DFT results

PBEsol on HSE06 geometries run on α-aluminium oxide, gallium-for-aluminum substitution complexed with a gallium-for-aluminum substitution, charge -1, spin 1/2, about C1 symmetry, nucleus: O with 2 Al at 1.79 to 1.86 Å and 2 Ga at 1.99 to 2.00 Å, 2.0 Å from the atom with the most spin (remark: this charge is never the stable one; the sign means little, as η is near 1) finished: ¹⁷O quadrupole coupling constant = -1.65 MHz
r²SCAN on HSE06 geometries run on ferroelectric orthorhombic hafnium dioxide, nitrogen-for-oxygen substitution complexed with a silicon-for-hafnium substitution, charge 0, spin 1/2, on the O site with 3 Hf at a mean 2.10 Å, about C1 symmetry, nucleus: O with 4 Hf at 2.11 to 2.27 Å, 2.88 Å from the atom with the most spin (remark: this charge is never the stable one; the electron may be partly the host's own) finished: ¹⁷O quadrupole coupling constant = -1.60 MHz, spin-up minus spin-down electron count in the atom's Voronoi cell = 0.017 electrons
r²SCAN on HSE06 geometries run on monoclinic gallia, lithium-for-gallium substitution complexed with an oxygen vacancy defect, charge -1, spin 1/2, on the O site with 3 Ga at a mean 1.91 Å and the Ga site with 6 O at a mean 2.00 Å, about C1 symmetry, nucleus: O with 3 Ga at 1.85 to 1.94 Å, 1.85 Å from the atom with the most spin (remark: this charge is never the stable one) finished: ¹⁷O quadrupole coupling constant = 6.65 MHz, spin-up minus spin-down electron count in the atom's Voronoi cell = 0.061 electrons
r²SCAN on HSE06 geometries run on monoclinic ZrO2 (P21/c), Si on Zr's site next to interstitial H, charge 0, spin 1/2, about C1 symmetry, nucleus: O with 1 H at 1.00 Å and 3 Zr at 2.17 to 2.26 Å, 2.92 Å from the atom with the most spin (remark: this charge is never the stable one) finished: ¹⁷O quadrupole coupling constant = -5.63 MHz, spin-up minus spin-down electron count in the atom's Voronoi cell = 0.082 electrons
DD-PBE0 on HSE06 geometries run on HfSiO4 (hafnium(IV) silicate) (I4_1/amd), lanthanum-for-hafnium substitution complexed with a lanthanum-for-hafnium substitution, charge -1, spin 1/2, about C2h symmetry, nucleus: O with 1 Si at 1.61 Å and 2 La at 2.33 to 2.38 Å, with the most spin, mean of 2 alike (remark: the sign means little, as η is near 1) finished: ¹⁷O quadrupole coupling constant = -4.64 MHz
r²SCAN on HSE06 geometries run on ordered Hf0.5Zr0.5O2 (Pc), aluminum-for-zirconium substitution complexed with a hydrogen interstitial, polar orthorhombic phase, Hf and Zr in alternate (001) planes, charge -1, spin 1/2, about C1 symmetry, nucleus: O with 1 H at 0.98 Å, 1 Al at 1.94 Å, 1 Zr at 2.39 Å and 1 Hf at 2.40 Å, 2.39 Å from the atom with the most spin (remark: this charge is never the stable one) finished: ¹⁷O quadrupole coupling constant = -5.08 MHz, spin-up minus spin-down electron count in the atom's Voronoi cell = 0.041 electrons